Relaxed structures from a DFT study of interstitial H near the interface of Al2O3 on 4H-SiC(0001)

They can include metastable forms and reference structures, such as a clean host or a free molecule. Learned potentials proposed many of the starting structures, and made any amorphous part.

A periodic cell (Al50C75H5O81Si75, net moment 1 μB), relaxed in r2SCAN:
286
Lattice="11.0974 0 0 -0.4268 11.0892 0 0.2194 0.2714 24.2736" pbc="T T T"
C 8.167 0.785 0.125
C 10.315 3.064 0.194
C 7.308 3.739 0.21
C 4.281 4.423 0.158
C 6.502 6.654 0.229
C 0.448 8.187 0.202
C 5.59 9.613 0.211
C 0.062 0.003 0.252
C 5.167 1.5 0.315
C 2.218 2.298 0.329
C 3.435 7.512 0.282
C 8.711 8.893 0.252
C 2.594 10.453 0.336
C 1.294 5.215 0.368
C 9.464 5.965 0.426
Si 6.468 0.254 0.817
Si 0.451 1.833 0.834
Si 8.594 2.518 0.788
Si 5.6 3.257 0.833
Si 4.739 6.176 0.755
Si 6.87 8.394 0.827
Si 7.734 5.436 0.906
Si 1.713 6.995 0.861
Si 3.92 9.189 0.933
Si 0.894 9.848 0.924
Si 8.959 10.694 0.889
Si 3.487 1.052 0.993
Si 2.639 4.029 0.976
Si 10.709 4.723 1.044
Si 9.941 7.674 0.997
C 6.462 0.286 2.734
C 0.484 1.77 2.739
C 8.595 2.508 2.721
C 5.598 3.256 2.745
C 4.734 6.21 2.701
C 6.907 8.424 2.731
C 3.47 1.047 2.836
C 2.614 4.002 2.829
C 7.732 5.456 2.79
C 1.75 6.949 2.773
C 9.883 7.687 2.848
C 3.892 9.188 2.801
C 0.908 9.901 2.799
C 9.014 10.649 2.76
C 10.715 4.72 2.875
Si 1.755 0.54 3.418
Si 9.863 1.294 3.392
Si 6.885 2.018 3.368
Si 3.911 2.775 3.436
Si 0.909 3.489 3.443
Si 8.994 4.22 3.433
Si 6.015 4.98 3.387
Si 3.045 5.738 3.409
Si 8.162 7.184 3.416
Si 5.179 7.927 3.373
Si 2.188 8.668 3.426
Si 10.296 9.419 3.431
Si 7.301 10.15 3.394
Si 4.337 10.898 3.426
Si 0.063 6.457 3.463
C 1.754 0.543 5.305
C 9.867 1.288 5.29
C 6.879 2.019 5.276
C 3.9 2.767 5.317
C 0.909 3.49 5.322
C 9.004 4.232 5.317
C 6.018 4.984 5.286
C 3.042 5.726 5.304
C 0.056 6.455 5.337
C 8.157 7.196 5.304
C 5.176 7.932 5.279
C 2.186 8.671 5.313
C 10.292 9.424 5.311
C 7.306 10.149 5.287
C 4.323 10.895 5.309
Si 6.456 0.295 5.922
Si 3.466 1.038 5.93
Si 0.477 1.77 5.939
Si 8.577 2.511 5.931
Si 5.61 3.26 5.924
Si 2.618 3.998 5.938
Si 10.718 4.726 5.945
Si 7.725 5.472 5.93
Si 4.749 6.214 5.929
Si 1.764 6.948 5.95
Si 9.864 7.694 5.936
Si 6.876 8.426 5.927
Si 3.897 9.166 5.931
Si 0.906 9.905 5.937
Si 9.009 10.652 5.926
C 6.446 0.291 7.803
C 3.463 1.039 7.81
C 0.479 1.77 7.819
C 8.572 2.513 7.817
C 5.611 3.264 7.809
C 2.614 3.996 7.821
C 10.718 4.727 7.826
C 7.734 5.48 7.81
C 4.748 6.216 7.817
C 1.76 6.942 7.83
C 9.864 7.699 7.808
C 6.872 8.429 7.812
C 3.89 9.168 7.821
C 0.908 9.899 7.817
C 9.006 10.655 7.807
Si 8.14 0.785 8.446
Si 5.176 1.536 8.43
Si 10.282 2.996 8.443
Si 4.326 4.49 8.447
Si 8.577 8.927 8.446
Si 10.722 11.128 8.441
Si 2.191 2.27 8.451
Si 7.31 3.771 8.464
Si 1.329 5.217 8.464
Si 9.439 5.98 8.45
Si 6.458 6.702 8.464
Si 3.466 7.443 8.461
Si 0.474 8.17 8.455
Si 5.597 9.657 8.464
Si 2.611 10.407 8.455
C 8.117 0.781 10.339
C 5.173 1.549 10.298
C 10.268 2.985 10.322
C 4.323 4.485 10.34
C 9.453 5.998 10.32
C 6.463 6.7 10.349
C 0.479 8.159 10.344
C 8.571 8.937 10.321
C 10.724 11.115 10.322
C 2.194 2.277 10.358
C 7.316 3.794 10.379
C 1.325 5.202 10.365
C 3.454 7.438 10.355
C 5.584 9.652 10.366
C 2.608 10.419 10.355
Si 0.472 1.76 10.91
Si 8.55 2.502 10.907
Si 5.613 3.263 10.937
Si 8.993 10.656 10.917
Si 6.402 0.293 10.982
Si 3.485 1.06 10.958
Si 2.619 4 10.954
Si 10.687 4.725 10.95
Si 7.784 5.539 11.044
Si 4.76 6.215 10.956
Si 1.748 6.917 10.97
Si 9.854 7.721 10.967
Si 6.87 8.422 11.003
Si 3.876 9.161 10.961
Si 0.904 9.878 10.95
H 0.497 1.721 12.385
H 4.726 6.188 12.447
O 10.579 4.668 12.534
O 9.067 10.745 12.55
O 6.177 0.349 12.609
O 3.624 1.147 12.631
O 8.431 2.449 12.567
O 5.589 3.192 12.605
O 2.758 4.018 12.632
O 1.825 6.871 12.632
O 9.741 7.902 12.618
O 6.906 8.29 12.601
O 3.76 9.249 12.608
O 0.88 9.68 12.59
O 8.005 5.705 12.675
Al 4.25 10.823 13.476
Al 3.968 2.887 13.582
Al 8.114 7.447 13.568
Al 9.341 4.134 13.669
Al 1.99 8.497 13.68
Al 10.172 9.453 13.692
Al 9.563 1.068 13.757
Al 6.891 2.376 13.76
Al 2.549 5.443 13.928
O 10.313 2.647 14.158
O 10.513 11.154 14.382
O 7.953 1.042 14.603
O 5.121 1.945 14.637
O 7.724 3.788 14.592
O 8.695 8.937 14.616
O 2.7 10.175 14.562
O 3.919 4.405 14.729
O 2.877 7.102 14.722
O 2.066 1.767 14.825
O 0.445 8.737 14.758
Al 1.125 11.138 14.855
O 1.252 4.596 14.954
Al 0.706 2.852 15.055
O 9.746 5.258 15.056
O 5.166 10.424 15.102
O 7.609 6.849 15.241
Al 7.91 5.161 15.733
Al 6.663 11.193 15.768
Al 0.124 5.533 15.973
Al 3.819 9.638 16.041
Al 8.138 8.418 16.223
Al 4.717 1.438 16.265
Al 4.424 4.431 16.417
Al 2.837 7.194 16.482
O 0.971 6.913 16.641
Al 0.374 8.639 16.577
O 0.604 10.741 16.589
O 11.009 2.416 16.651
O 6.218 4.407 16.735
O 4.515 8.039 16.839
O 2.284 8.911 16.762
O 6.382 1.404 16.874
O 7.365 10.047 16.899
O 3.438 11.162 16.945
O 9.706 8.498 17.141
O 4.019 2.824 17.15
O 8.856 5.092 17.321
O 3.242 5.565 17.262
Al 0.271 0.97 17.584
O 0.321 4.742 17.628
Al 6.847 2.969 17.666
Al 10.019 3.6 17.729
O 7.284 7.482 17.721
Al 1.939 10.453 17.817
O 8.528 2.616 18.007
Al 5.618 7.834 18.221
O 1.869 1.081 18.446
Al 1.858 5.208 18.401
Al 8.643 6.515 18.358
Al 3.278 2.147 18.617
O 0.591 9.125 18.61
O 9.699 11.26 18.575
Al 7.106 10.347 18.681
O 5.551 9.522 18.92
Al 9.911 9.114 18.955
O 10.567 2.695 19.243
O 2.333 3.584 19.209
O 2.832 9.847 19.165
O 6.207 3.505 19.334
O 4.699 1.229 19.361
Al 9.136 1.497 19.38
O 9.835 7.279 19.411
O 7.394 0.845 19.547
O 5.362 6.491 19.522
O 8.198 9.337 19.59
O 1.704 6.489 19.657
Al 4.298 10.529 19.728
O 8.151 5.554 19.774
Al 1.822 8.45 19.809
Al 6.49 5.154 19.936
Al 0.931 2.938 20.133
Al 5.915 2.102 20.428
O 3.361 8.138 20.683
H 3.146 0.285 20.865
Al 9.463 6.322 20.915
O 10.184 9.716 20.991
O 0.62 4.325 21.142
Al 4.43 6.909 21.07
O 9.555 1.181 21.21
O 1.241 1.569 21.199
Al 1.521 5.89 21.417
Al 8.495 9.199 21.371
Al 11.087 0.315 21.466
O 4.458 2.632 21.528
O 1.374 9.166 21.48
O 4.602 10.296 21.47
O 3.418 5.495 21.611
O -0.059 6.909 21.744
O 8.303 7.423 21.714
O 7.19 2.355 21.799
O 6.463 5.157 21.779
O 5.744 7.85 21.883
Al 2.978 1.361 21.993
O 9.239 4.73 22.031
Al 3.027 9.438 22.042
O 7.275 10.343 22
Al 8.211 0.944 22.37
Al 7.658 3.964 22.511
Al 0.018 8.607 22.495
Al 5.767 9.553 22.524
Al 3.949 4.05 22.576
Al 6.916 6.774 22.569
Al 10.841 4.247 22.712
O 2.677 2.755 23.148
O 3.538 8.126 23.149
O 2.743 10.954 23.143
O 1.236 5.258 23.214
O 9.326 9.116 23.162
O -0.155 11.139 23.157
H 5.339 1.755 23.494
H 9.736 6.305 23.613

A periodic cell (Al50C75H5O81Si75, charge -1), relaxed in r2SCAN:
286
Lattice="11.0974 0 0 -0.4268 11.0892 0 0.2194 0.2714 24.2736" pbc="T T T"
C 8.164 0.788 0.115
C 10.301 3.071 0.218
C 7.301 3.738 0.205
C 4.275 4.436 0.169
C 6.475 6.659 0.203
C 0.424 8.224 0.185
C 8.669 8.91 0.243
C 5.593 9.64 0.221
C 0.044 0.092 0.279
C 5.166 1.515 0.321
C 3.467 7.554 0.28
C 2.577 10.486 0.295
C 2.205 2.338 0.365
C 1.274 5.216 0.362
C 9.45 5.976 0.413
Si 4.74 6.19 0.749
Si 6.481 0.264 0.81
Si 8.592 2.511 0.78
Si 5.597 3.269 0.837
Si 1.706 7.018 0.76
Si 6.886 8.406 0.783
Si 8.989 10.678 0.84
Si 0.445 1.842 0.865
Si 7.721 5.447 0.88
Si 3.924 9.234 0.923
Si 0.861 9.902 0.871
Si 3.48 1.078 0.982
Si 2.63 4.056 0.989
Si 10.691 4.733 1.037
Si 9.908 7.701 0.964
C 6.464 0.304 2.734
C 8.59 2.521 2.721
C 5.596 3.271 2.748
C 4.731 6.228 2.696
C 1.756 6.971 2.719
C 6.904 8.436 2.711
C 9.015 10.667 2.746
C 3.466 1.064 2.829
C 0.484 1.805 2.768
C 2.613 4.025 2.839
C 7.724 5.472 2.775
C 9.877 7.707 2.825
C 3.887 9.22 2.795
C 0.905 9.928 2.768
C 10.708 4.741 2.872
Si 5.18 7.953 3.35
Si 1.748 0.56 3.408
Si 9.862 1.304 3.381
Si 6.886 2.032 3.363
Si 3.905 2.794 3.429
Si 0.903 3.513 3.445
Si 8.989 4.236 3.418
Si 6.011 4.999 3.376
Si 3.039 5.765 3.39
Si 0.065 6.481 3.427
Si 8.157 7.203 3.393
Si 2.181 8.69 3.389
Si 10.292 9.441 3.403
Si 7.309 10.163 3.369
Si 4.339 10.92 3.417
C 1.753 0.558 5.3
C 9.864 1.304 5.287
C 6.877 2.036 5.275
C 3.896 2.783 5.314
C 0.906 3.512 5.325
C 9 4.249 5.309
C 6.015 5.001 5.28
C 3.038 5.748 5.293
C 0.057 6.476 5.314
C 8.155 7.211 5.29
C 5.173 7.951 5.265
C 2.181 8.688 5.292
C 10.292 9.441 5.295
C 7.304 10.165 5.274
C 4.321 10.914 5.304
Si 6.455 0.31 5.909
Si 3.463 1.054 5.921
Si 0.474 1.787 5.928
Si 8.575 2.527 5.919
Si 5.607 3.276 5.914
Si 2.615 4.018 5.927
Si 10.716 4.747 5.93
Si 7.723 5.489 5.915
Si 4.745 6.234 5.913
Si 1.76 6.968 5.931
Si 9.864 7.711 5.913
Si 6.874 8.443 5.909
Si 3.892 9.182 5.911
Si 0.904 9.92 5.92
Si 9.007 10.667 5.909
C 6.444 0.305 7.795
C 3.461 1.053 7.805
C 0.478 1.785 7.814
C 8.57 2.527 7.81
C 5.608 3.278 7.804
C 2.613 4.012 7.816
C 10.715 4.745 7.817
C 7.732 5.494 7.8
C 4.744 6.232 7.807
C 1.757 6.958 7.819
C 9.862 7.713 7.794
C 6.869 8.443 7.8
C 3.886 9.182 7.81
C 0.906 9.912 7.807
C 9.005 10.667 7.797
Si 8.139 0.797 8.433
Si 5.174 1.549 8.421
Si 2.189 2.285 8.442
Si 10.281 3.011 8.431
Si 4.324 4.505 8.437
Si 9.437 5.995 8.437
Si 6.455 6.717 8.449
Si 3.462 7.458 8.449
Si 0.471 8.185 8.442
Si 8.575 8.939 8.43
Si 2.607 10.421 8.445
Si 10.721 11.14 8.429
Si 7.309 3.785 8.451
Si 1.327 5.233 8.453
Si 5.594 9.671 8.451
C 8.115 0.791 10.328
C 5.171 1.561 10.293
C 10.266 2.996 10.314
C 4.322 4.497 10.335
C 9.451 6.009 10.31
C 6.46 6.711 10.336
C 3.451 7.452 10.348
C 0.476 8.171 10.337
C 8.568 8.945 10.309
C 10.723 11.125 10.315
C 2.193 2.29 10.354
C 7.315 3.804 10.37
C 1.323 5.214 10.36
C 5.583 9.665 10.357
C 2.605 10.431 10.351
Si 0.47 1.771 10.901
Si 8.549 2.51 10.895
Si 5.613 3.275 10.925
Si 2.618 4.013 10.948
Si 10.684 4.736 10.94
Si 4.758 6.229 10.946
Si 0.902 9.889 10.947
Si 8.991 10.663 10.903
Si 6.401 0.305 10.973
Si 3.483 1.072 10.954
Si 7.78 5.549 11.029
Si 1.745 6.93 10.963
Si 9.851 7.73 10.956
Si 6.868 8.431 10.991
Si 3.875 9.174 10.953
H 0.497 1.726 12.375
H 4.727 6.203 12.437
O 10.574 4.674 12.524
O 9.056 10.742 12.537
O 6.178 0.366 12.605
O 3.623 1.159 12.63
O 8.426 2.443 12.556
O 5.593 3.201 12.598
O 2.763 4.026 12.631
O 1.815 6.883 12.626
O 9.738 7.904 12.609
O 6.903 8.294 12.589
O 3.767 9.265 12.601
O 0.878 9.688 12.59
O 7.995 5.71 12.66
Al 4.246 10.832 13.473
Al 3.992 2.903 13.569
Al 8.103 7.435 13.554
Al 9.552 1.06 13.745
Al 6.891 2.361 13.747
Al 9.347 4.123 13.661
Al 1.976 8.488 13.684
Al 10.151 9.444 13.691
Al 2.533 5.426 13.942
O 10.313 2.634 14.134
O 10.477 11.138 14.389
O 7.949 1.032 14.6
O 5.122 1.942 14.632
O 7.723 3.776 14.579
O 8.679 8.918 14.608
O 2.698 10.147 14.576
O 3.916 4.397 14.739
O 2.852 7.087 14.725
O 0.445 8.764 14.769
O 2.026 1.709 14.855
Al 1.089 11.08 14.862
O 1.243 4.565 14.966
O 9.749 5.245 15.043
Al 0.69 2.819 15.062
O 5.154 10.437 15.105
O 7.604 6.822 15.221
Al 7.922 5.14 15.723
Al 6.667 11.178 15.769
Al 0.113 5.501 15.997
Al 3.815 9.614 16.043
Al 8.13 8.389 16.216
Al 4.723 1.406 16.255
Al 4.417 4.412 16.434
Al 2.811 7.17 16.489
O 10.947 2.405 16.637
O 0.948 6.906 16.619
Al 0.347 8.631 16.609
O 0.567 10.696 16.595
O 6.217 4.383 16.753
O 4.512 8.002 16.796
O 2.294 8.896 16.822
O 6.388 1.387 16.881
O 7.347 10.015 16.886
O 3.455 11.129 16.973
O 4.031 2.791 17.142
O 9.68 8.469 17.139
O 8.871 5.059 17.304
O 3.222 5.546 17.273
Al 0.219 0.955 17.57
Al 6.839 2.947 17.698
O 0.328 4.721 17.655
O 7.273 7.44 17.683
Al 10.028 3.575 17.773
Al 1.913 10.463 17.819
O 8.519 2.626 18.096
Al 5.612 7.776 18.176
O 1.841 1.105 18.349
Al 8.606 6.465 18.352
Al 1.857 5.195 18.462
O 9.633 11.23 18.527
Al 3.26 2.127 18.595
O 0.554 9.069 18.595
Al 7.099 10.305 18.675
O 5.519 9.477 18.857
Al 9.874 9.055 18.994
O 10.625 2.614 19.248
O 2.36 3.564 19.206
O 2.681 10.004 19.298
O 4.587 1.17 19.445
Al 9.138 1.45 19.411
O 6.138 3.433 19.351
O 5.337 6.437 19.445
O 9.79 7.217 19.401
O 7.349 0.802 19.543
O 8.144 9.276 19.594
O 8.089 5.493 19.745
O 1.692 6.492 19.687
Al 4.287 10.444 19.676
Al 1.772 8.437 19.816
Al 6.432 5.09 19.941
Al 0.995 2.879 20.148
Al 5.909 2.005 20.446
O 3.394 8.19 20.582
Al 9.385 6.267 20.914
O 10.146 9.67 20.907
O 1.509 1.377 21.03
Al 4.384 6.868 20.966
O 9.597 1.104 21.196
O 0.667 4.247 21.171
Al 8.462 9.16 21.408
O 4.484 10.353 21.434
O 3.554 5.382 21.51
O 1.313 9.249 21.461
Al 10.736 11.298 21.471
O 4.437 2.508 21.595
Al 1.512 5.962 21.553
O 8.235 7.375 21.701
O 7.196 2.297 21.786
O 6.447 5.094 21.775
O 10.892 6.834 21.752
O 5.704 7.812 21.779
O 9.223 4.648 21.994
Al 2.978 9.354 22.017
O 7.191 10.299 21.988
Al 2.981 1.433 22.117
Al 8.226 0.878 22.372
H 2.094 7.193 22.388
Al 7.651 3.915 22.508
Al 6.843 6.747 22.541
Al 0.014 8.485 22.498
Al 5.632 9.508 22.539
Al 3.983 4.046 22.586
Al 10.827 4.19 22.709
O 0.365 0.387 23.129
O 9.357 9.15 23.099
O 2.735 10.979 23.053
O 2.635 2.812 23.171
O 1.208 5.141 23.247
O 3.826 8.405 23.209
H 5.36 1.766 23.501
H 9.725 6.292 23.598

A periodic cell (Al50C75H5O81Si75, charge -1), relaxed in r2SCAN:
286
Lattice="11.0974 0 0 -0.4268 11.0892 0 0.2194 0.2714 24.2736" pbc="T T T"
C 8.174 0.771 0.11
C 10.326 3.055 0.213
C 7.311 3.723 0.213
C 4.275 4.412 0.152
C 6.493 6.635 0.233
C 0.443 8.181 0.207
C 5.587 9.592 0.21
C 0.109 0.066 0.263
C 5.171 1.48 0.295
C 2.236 2.282 0.32
C 3.439 7.479 0.289
C 8.689 8.902 0.257
C 1.291 5.203 0.379
C 9.462 5.954 0.43
C 2.599 10.391 0.399
Si 6.48 0.236 0.797
Si 8.601 2.498 0.778
Si 5.596 3.24 0.814
Si 4.742 6.152 0.756
Si 6.898 8.376 0.796
Si 9.016 10.668 0.815
Si 0.473 1.827 0.865
Si 7.73 5.422 0.902
Si 1.71 6.983 0.863
Si 0.885 9.847 0.929
Si 3.502 1.024 0.983
Si 2.646 4.014 0.964
Si 9.92 7.676 0.979
Si 3.933 9.157 0.951
Si 10.707 4.713 1.052
C 6.469 0.275 2.723
C 8.601 2.498 2.72
C 5.601 3.242 2.738
C 4.74 6.197 2.707
C 6.915 8.414 2.72
C 9.037 10.653 2.731
C 3.477 1.035 2.834
C 0.499 1.781 2.764
C 2.619 3.992 2.826
C 7.734 5.446 2.791
C 1.752 6.942 2.777
C 9.882 7.683 2.84
C 3.901 9.166 2.815
C 0.902 9.895 2.808
C 10.717 4.716 2.884
Si 1.76 0.535 3.418
Si 9.873 1.284 3.382
Si 6.891 2.007 3.357
Si 3.915 2.764 3.428
Si 8.996 4.21 3.43
Si 6.018 4.967 3.381
Si 3.05 5.728 3.404
Si 8.164 7.178 3.407
Si 5.194 7.915 3.371
Si 2.189 8.661 3.424
Si 10.293 9.417 3.424
Si 7.323 10.143 3.364
Si 4.347 10.885 3.418
Si 0.916 3.489 3.45
Si 0.061 6.455 3.458
C 1.76 0.536 5.308
C 9.873 1.282 5.289
C 6.884 2.011 5.272
C 3.904 2.759 5.316
C 0.915 3.489 5.33
C 9.008 4.224 5.319
C 6.022 4.973 5.286
C 3.046 5.719 5.304
C 0.058 6.452 5.336
C 8.161 7.187 5.302
C 5.184 7.923 5.28
C 2.189 8.665 5.315
C 10.294 9.417 5.311
C 7.315 10.143 5.272
C 4.33 10.886 5.306
Si 6.464 0.286 5.912
Si 3.472 1.03 5.925
Si 0.481 1.764 5.935
Si 8.581 2.503 5.925
Si 5.614 3.25 5.919
Si 2.624 3.992 5.937
Si 10.721 4.721 5.944
Si 7.729 5.464 5.926
Si 4.754 6.206 5.926
Si 1.767 6.941 5.946
Si 9.866 7.689 5.932
Si 6.884 8.422 5.919
Si 3.904 9.157 5.925
Si 0.908 9.898 5.933
Si 9.013 10.647 5.919
C 6.451 0.284 7.799
C 3.468 1.031 7.808
C 0.482 1.764 7.819
C 8.574 2.507 7.817
C 5.614 3.257 7.809
C 2.619 3.99 7.824
C 10.72 4.723 7.827
C 7.737 5.473 7.811
C 4.752 6.209 7.818
C 1.764 6.935 7.83
C 9.867 7.693 7.809
C 6.877 8.425 7.81
C 3.895 9.161 7.819
C 0.91 9.892 7.816
C 9.01 10.649 7.805
Si 8.144 0.778 8.443
Si 5.181 1.528 8.426
Si 2.194 2.264 8.447
Si 10.286 2.99 8.44
Si 4.33 4.482 8.447
Si 9.441 5.974 8.45
Si 8.582 8.922 8.444
Si 2.614 10.399 8.45
Si 10.726 11.122 8.438
Si 7.312 3.765 8.465
Si 1.332 5.211 8.463
Si 6.462 6.698 8.461
Si 3.47 7.436 8.459
Si 0.477 8.164 8.453
Si 5.601 9.652 8.461
C 8.121 0.775 10.337
C 5.176 1.542 10.296
C 10.271 2.979 10.321
C 4.326 4.478 10.344
C 9.455 5.993 10.321
C 6.465 6.696 10.348
C 0.483 8.153 10.346
C 8.575 8.932 10.321
C 10.728 11.109 10.321
C 2.197 2.27 10.355
C 7.316 3.788 10.385
C 1.327 5.197 10.368
C 3.457 7.434 10.357
C 5.587 9.649 10.367
C 2.61 10.41 10.35
Si 0.475 1.755 10.907
Si 8.554 2.495 10.906
Si 5.612 3.254 10.947
Si 0.908 9.873 10.949
Si 8.998 10.651 10.919
Si 6.405 0.29 10.981
Si 3.487 1.051 10.951
Si 2.621 3.993 10.954
Si 10.688 4.719 10.951
Si 7.785 5.535 11.046
Si 4.763 6.21 10.955
Si 1.752 6.912 10.972
Si 9.858 7.716 10.968
Si 6.875 8.418 11.002
Si 3.879 9.157 10.963
H 0.498 1.718 12.382
H 4.729 6.183 12.447
O 10.572 4.662 12.534
O 6.184 0.357 12.609
O 3.616 1.129 12.621
O 8.438 2.433 12.565
O 5.575 3.171 12.616
O 2.752 4.008 12.632
O 1.834 6.869 12.635
O 9.75 7.899 12.619
O 6.913 8.293 12.6
O 3.762 9.25 12.611
O 0.889 9.679 12.59
O 9.076 10.741 12.552
O 8.004 5.71 12.675
Al 4.261 10.828 13.492
Al 3.925 2.849 13.599
Al 8.118 7.45 13.571
Al 6.887 2.356 13.75
Al 9.341 4.13 13.679
Al 2.01 8.501 13.684
Al 10.187 9.448 13.699
Al 9.566 1.065 13.76
Al 2.557 5.442 13.928
O 10.317 2.645 14.165
O 10.525 11.157 14.383
O 7.952 1.031 14.598
O 5.079 1.892 14.637
O 7.721 3.779 14.576
O 8.71 8.929 14.618
O 2.715 10.176 14.572
O 3.901 4.383 14.736
O 2.893 7.105 14.724
O 2.084 1.78 14.79
O 0.467 8.745 14.766
Al 1.142 11.139 14.848
O 1.247 4.609 14.939
Al 0.719 2.861 15.05
O 9.737 5.258 15.061
O 5.193 10.374 15.084
O 7.601 6.853 15.237
Al 7.868 5.157 15.728
Al 6.655 11.188 15.768
Al 0.123 5.554 15.957
Al 3.851 9.624 16.051
Al 8.142 8.42 16.23
Al 4.695 1.457 16.297
Al 4.409 4.428 16.425
Al 2.85 7.195 16.489
O 11.057 2.428 16.649
O 0.984 6.926 16.63
Al 0.393 8.657 16.598
O 0.638 10.739 16.581
O 6.209 4.405 16.668
O 6.369 1.405 16.845
O 4.533 8.02 16.847
O 2.317 8.914 16.802
O 7.365 10.041 16.893
O 3.481 11.139 16.959
O 9.716 8.515 17.138
O 4.015 2.836 17.193
O 8.806 5.081 17.32
O 3.23 5.566 17.262
Al 0.303 0.97 17.565
Al 6.88 2.971 17.603
O 0.289 4.77 17.602
Al 9.997 3.61 17.685
O 7.282 7.484 17.725
O 8.553 2.553 17.848
Al 1.974 10.482 17.832
Al 5.616 7.825 18.249
O 1.901 1.117 18.397
Al 1.825 5.235 18.392
Al 8.624 6.499 18.371
O 0.6 9.12 18.6
O 9.74 11.29 18.574
Al 3.279 2.193 18.706
Al 7.105 10.335 18.678
O 5.535 9.528 18.923
Al 9.917 9.095 18.966
O 10.46 2.793 19.247
O 6.322 3.528 19.241
O 2.272 3.618 19.197
Al 9.113 1.506 19.32
O 2.785 9.965 19.269
O 4.709 1.273 19.415
O 9.834 7.265 19.405
O 7.413 0.84 19.472
O 5.354 6.482 19.539
O 8.199 9.331 19.587
O 1.674 6.505 19.652
O 8.141 5.566 19.791
Al 1.819 8.473 19.816
Al 4.317 10.572 19.753
Al 6.478 5.141 19.968
Al 0.857 2.972 20.093
Al 5.901 2.241 20.431
O 3.369 8.14 20.647
Al 9.449 6.314 20.922
O 10.188 9.696 20.945
O 1.051 1.508 21.002
H 3.254 0.726 21.097
Al 4.42 6.913 21.099
O 9.464 1.152 21.185
O 0.617 4.316 21.165
Al 10.949 0.291 21.426
O 4.725 3.13 21.368
Al 1.51 5.888 21.421
Al 8.496 9.201 21.387
O 1.375 9.151 21.503
O 4.55 10.284 21.484
O 3.352 5.563 21.65
O 11.032 6.896 21.744
O 8.324 7.438 21.741
O 7.213 2.372 21.78
O 6.518 5.216 21.797
O 5.753 7.868 21.873
O 9.241 4.728 22.041
O 7.246 10.341 21.981
Al 3.041 9.362 22.064
Al 2.308 1.081 22.286
Al 8.156 0.949 22.365
Al 7.644 3.975 22.514
Al 3.924 4.074 22.541
Al 0.013 8.563 22.507
Al 5.748 9.564 22.521
Al 6.925 6.8 22.578
Al 10.832 4.238 22.73
O 0.596 0.427 23.067
O 2.674 2.679 23.096
O 3.55 8.047 23.142
O 9.399 9.234 23.116
O 1.218 5.249 23.229
O 2.732 10.805 23.208
H 5.299 1.741 23.473
H 9.73 6.28 23.616
